DFT results

PBEsol gives neutral antisite vanadium on the Nb sublattice in NbVO5 (niobium vanadium oxide) [C2, #5] (28 atoms per supercell, pure elements as reference) (remark: doubtful) a ΔEf of 2.07 eV.
HSE06 gives neutral antisite vanadium on the W sublattice in V2W intermetallic [Fd-3m, #227] (24-atom host supercell, W-rich regime) (remark: doubtful: it includes the strain energy of another functional's geometry) a ΔEf of 0.32 eV.
MACE-MPA-0 (machine-learned potential) predicts that neutral V_P in SrAuP (strontium gold phosphide) [I-4m2, #119] (30 atoms per supercell, pure elements as reference) has a ΔEf of 0.98 eV.
PBEsol gives neutral Pd_La (18-fold site) in LaPdNi3B (lanthanum palladium nickel boride) [P6/mmm, #191] (36 atoms per supercell, pure elements as reference) a ΔEf of 1.56 eV.
vdW-DF-C09 predicts that neutral V_Al (site 3 of 3) in Sr2MgAg3Al4 intermetallic [P-4m2, #115] (30 atoms per supercell, pure elements as reference) (remark: doubtful: it includes the strain energy of another functional's geometry) has a ΔEf of 0.41 eV.
PET-OMat-S (machine-learned potential) gives a neutral S-on-Mo antisite (next to 4 S and 2 Se) in MoVS2Se2 [Pm] (24-atom cell, from the pure elements) (remark: doubtful: it includes the strain energy of another functional's geometry) a ΔEf of 5.52 eV.
r2SCAN predicts that neutral V_Ag in AgCu2SbS4 [I-42m, #121] (32 atoms per supercell, pure elements as reference) has a ΔEf of 0.58 eV.
LDA gives neutral V_Si (site 2 of 3) in Ge5Si3 [Pm, #6] (32-atom host supercell, Ge-rich regime) a ΔEf of 2.77 eV.